When SO2 [I4_1/amd] is calculated with rev-vdW-DF2, the energy relative to the Aea2 phase is 1039 meV atom⁻¹.